One NO molecule in amorphous As2Se3 (at one cell's bottleneck, centred 1.83 Å from the nearest atom of the undisturbed glass, closest contact N to Se 2.56 Å) was studied in transition-state theory on r2SCAN+rVV10 (remark: not checked against measurements; a learned potential made the glass; the search can miss sites where the gas takes an electron or reacts; a lower path may be missing; uncertain by an order of magnitude or more; a real film may be far more permeable), where its log10 permeability coefficient (mol m⁻¹ s⁻¹ Pa⁻¹) for that cell at 25 °C, dilute gas equals -25.7, its log10 permeability coefficient (mol m⁻¹ s⁻¹ Pa⁻¹) for that cell at 200 °C, dilute gas equals -21.9 and its log10 permeability coefficient (mol m⁻¹ s⁻¹ Pa⁻¹) for that cell at 400 °C, dilute gas equals -19.9. Within transition-state theory on r2SCAN+rVV10, one Ar atom in LaAlO₃ (amorphous) (at one cell's bottleneck, in a ring of 4 Al, 2 La and 6 O atoms, centred 1.13 Å from the nearest atom of the undisturbed glass, closest contact Ar to O 2.59 Å) (remark: not checked against measurements; a learned potential made the glass; bonds of the glass change; uncertain by an order of magnitude or more; a real film may be far more permeable) is found to have a log10 permeability coefficient (mol m⁻¹ s⁻¹ Pa⁻¹) for that cell at 25 °C, dilute gas of -75.3, a log10 permeability coefficient (mol m⁻¹ s⁻¹ Pa⁻¹) for that cell at 200 °C, dilute gas of -52.7 and a log10 permeability coefficient (mol m⁻¹ s⁻¹ Pa⁻¹) for that cell at 400 °C, dilute gas of -41.3. One HF molecule in CH₂-bridged OSG (SiCOH) with CH₂ at 25% of the bridging sites (modeled as Si₃₂C₁₆O₄₈H₃₂) (at one cell's bottleneck, in a ring of 8 Si, 2 C and 6 O atoms, centred 2.17 Å from the nearest atom of the undisturbed glass, closest contact H to O 1.57 Å) was studied in transition-state theory on r2SCAN+rVV10 (remark: not checked against measurements; the glass is a bond-switching model; uncertain by an order of magnitude or more; a real film may be far more permeable), where its log10 permeability coefficient (mol m⁻¹ s⁻¹ Pa⁻¹) for that cell at 200 °C, dilute gas equals -15.5 and its log10 permeability coefficient (mol m⁻¹ s⁻¹ Pa⁻¹) for that cell at 400 °C, dilute gas equals -15.4. Within transition-state theory on PBE0-D3(BJ) on r2SCAN+rVV10 geometries, one H2 molecule in Si-rich a-SiN:H with 13 at.% H (Si₅₂N₅₆H₁₆ model) (remark: not checked against measurements; the glass is a bond-switching model; uncertain by an order of magnitude or more; a real film may be far more permeable; in some cells what the saddle joins is unconfirmed, or a lower path may be missing, or the top is approximate, as no saddle converged) is found to have a log10 permeability in mol/(m s Pa) at 25 °C (dilute-gas limit, median of 5 cells) of -39.4, a log10 permeability in mol/(m s Pa) at 200 °C (dilute-gas limit, median of 5 cells) of -29.8 and a log10 permeability in mol/(m s Pa) at 400 °C (dilute-gas limit, median of 5 cells) of -24.9.